Computed values

reaction Si(CH3)(N(CH3)2)* → N(CH3)2* + SiCH3* on Mo(110) | rev-vdW-DF2 (remark: this method missed its lab check) | activation energy (E_a) relative to the adsorbed reactant state: 0.25 eV
decomposition of adsorbed Si(CH3)3 to adsorbed Si(CH3)2 and adsorbed CH3 on the Ru(0001) surface | RPBE//rev-vdW-DF2 | activation energy (E_a) relative to the adsorbed reactant state: 0.22 eV
RhCl(CO)2* dissociation to Rh(CO)2* + Cl* on Cl/Rh(111) with an initial coverage of 3.0 Cl atoms/nm², surface cell area 1.01 nm² | RPBE//rev-vdW-DF2 | activation energy (E_a) relative to the adsorbed reactant state: 0.42 eV | transition-state level on the energy profile, with the gas-phase reactant as zero: -1.23 eV | coverage-induced shift of the transition-state energy from its clean-surface value, both relative to the gas phase: 0.50 eV
the reaction SiF2I* → SiFI* + F* on Si/Ti-terminated C54-TiSi2(131) (axes a < b < c) | RPBE//rev-vdW-DF2 | activation energy (E_a) relative to the adsorbed reactant state: 0.52 eV